Computed values

Compound; Space group; Functional; Remark; Theoretical energy gap [eV]; experimental value
MgCo3(P2O7)2; P21/c, monoclinic; r2SCAN+U; -; 3.2; -
FeAl12; Im-3; r2SCAN; -; 0.0; -
KAc2(IO6)(O2); P2/m, monoclinic; HSE06; -; 3.8; -
PdP2O6; Pmna, orthorhombic; HSE06; -; 4.0; -
Ti3Nb3B4; Amm2, orthorhombic; r2SCAN; -; 0.0; -
Na2ZnMnO4; P2/m, monoclinic; HSE06; -; 2.2; -
Sr2Ca2BiSbO; I4mm, tetragonal; GW (G₀W₀@r2SCAN); -; 1.9; -
BaLa2Te3; P-3m1, trigonal; HSE06; -; 0.0; -
GdTbZn2As2O2; P4mm; HSE06; 4f levels left out; 1.8; -
AgReO4; I41/a; HSE06; -; 3.6; -
RaV(PO4)2; C2/m, monoclinic; r2SCAN+U; -; 1.4; -
Au2(SeO3)2(SeO4); Cmc21, orthorhombic; HSE06; -; 2.7; -
C11H11NOS2; P-1, triclinic; HSE06; -; 3.0; -
RbAuS; Cmcm; HSE06; -; 2.9; -
Ba3Au4Ge2; C2/m, monoclinic; r2SCAN; -; 0.0; -
Ag2CdGeS4; I-42m, tetragonal; HSE06; -; 1.6; Ag2CdGeS4 (orthorhombic, Pna2_1, Pna21): band gap = 2.32 eV
ZnGaCrO4; Imma, orthorhombic; HSE06; -; 4.4; -
NiRhO4; I41md, tetragonal; HSE06; -; 0.0; -
LiLaMo2O8; I-4, tetragonal; HSE06; -; 5.0; -
NaAgMgI4; Imma, orthorhombic; r2SCAN+rVV10; -; 2.8; -
FePt4Au; P4/mmm; r2SCAN; -; 0.0; -
GeSb2Te4; R3m, rhombohedral; HSE06; -; 0.4; -
AlTa4Te8; F-43m, cubic; r2SCAN+rVV10; -; 0.0; -
MgGa2I8; C2/m, monoclinic; r2SCAN+rVV10; -; 2.1; -
Sr2FeScAsO3; P4/nmm; HSE06; -; 1.3; -
K2MnTiS4; Fddd, orthorhombic; HSE06; -; 2.1; -
YPt5; Cmmm, orthorhombic; r2SCAN; -; 0.0; -
Ta4CTe5; C2/m, monoclinic; HSE06; -; 0.0; -
Ge2Te3; P-31m, trigonal; HSE06; -; 0.0; -
AuSbO3; C2/m, monoclinic; r2SCAN; -; 0.0; -
FeNiRhGa; F-43m, cubic; HSE06; -; 0.0; -
Ac(OH)Br2; P21/m, monoclinic; r2SCAN+rVV10; -; 4.6; -